Calculated properties

crystal & symmetry & method & remark & result \\
\hline
Ti$_{2}$PtAl & P4/mmm & DFT (r2SCAN) & metallic, and in good metals electrons carry most of the heat & bulk/shear modulus ratio 2.71; compressional wave velocity 5.31 km s⁻¹; transverse sound velocity 2.64 km s⁻¹; Debye sound velocity v$_{D}$ 2.96 km s⁻¹; Debye temperature (Θ$_{D}$) 353 K; κ$_{L}$,min 0.94 W/(m K) \\
Nb2Co3Ir3 & Pm & DFT (r2SCAN) & - & DOS at the Fermi level (SOC included) 0.48 per eV per atom; binding energy per atom relative to free atoms (SOC included) 6.10 eV/atom \\
Bi$_{2}$CeLi$_{3}$ & P-3m1 & hybrid DFT (HSE06) & - & calculated E$_{g}$ (direct) 0.77 eV \\
Rb$_{3}$ErAc$_{2}$Se$_{6}$ & C2/m & r2SCAN+rVV10 & - & mean atomic volume 33.8 Å3/atom \\
Ag3TeSe & R-3m & r2SCAN+rVV10 & - & Ag–Se nearest-neighbor distance 2.47 Å; Ag–Te nearest-neighbor distance 2.61 Å \\
C$_{6}$H$_{2}$BrF$_{3}$ & Pc & r2SCAN + spin-orbit coupling & - & r2SCAN E$_{g}$ w/ SOC 4.47 eV \\
Rh$_{2}$FeGa & P4/mmm & DFT (r2SCAN) & - & unscreened Drude plasma energy 2.66 eV; unscreened plasma energy (minimum over polarisation directions) 2.30 eV; energy of the lowest plasmon mode 19.33 eV; α$_{s}$ (opaque sample) 44 %; visible light transmission (VLT) through a 10 nm film 16 %; spectral width of the indefinite-permittivity range 0.00 eV \\
YScAgAu & F-43m & DFT (r2SCAN) & - & mean atomic volume 21.5 Å3/atom \\